clean monoclinic HfO2(001) surface, surface Hf atom (bonded to 5 O, and to Cl of the adsorbate; 0.9 Å below the adsorbate-free surface's top heavy atom; one of 2 alike) beside reacted TiCl4 (split into Cl3Ti (on Hf and O) and Cl (on Hf)), adsorption density 0.95 nm⁻² by HSE06 ΔSCF on r2SCAN+rVV10 geometries (remark: its lab check passed, but had no case like this; the surface is metastable, as it has a lower form; other products may be lower; less sure for a transition metal in a compound) => core-level Hf 4f7/2 binding-energy shift (relative to the substrate's own line) -0.15 eV